Computed values

r2SCAN gives SiGe (space group R-3m) (+1.5% biaxial strain in the (0001) plane) a lattice parameter along the a axis of 3.983 Å, a cell length c of 19.12 Å, a mass per unit volume of 3.820 g/cm3, an average nearest-neighbour interatomic distance of 2.404 Å, a minimum first-shell coordination distance d_min of Ge of 2.404 Å and a distance from Ge to its farthest first-shell neighbor of 2.447 Å. HSE06+D3 predicts that InSiTe3 (space group P-31m) (-0.8% uniaxial deformation along [1-100]) has a lattice parameter along the a axis of 7.012 Å, a cell length c of 7.310 Å, a mass per unit volume of 5.581 g/cm3, an average nearest-neighbour interatomic distance of 2.557 Å, a minimum first-shell coordination distance d_min of In of 2.986 Å and a distance from In to its farthest first-shell neighbor of 3.004 Å.